Computed values

Crystal  System  Method  Remark  Length of the new Ga-Si bond in the product [Å]  Length of the new C-Si bond in the product [Å]
stepped Si(001)-(2×1) with rebonded SB steps, H-terminated except at the reaction site  reaction Ga(CH3)3(g) → Ga(CH3)2* + CH3* (dissociative adsorption) at the two atoms of the upper terrace's last dimer (bare Si and bare Si), 4.73 nm² cell  r²SCAN+rVV10  a bare dimer is flat rather than buckled in some state  2.40  1.89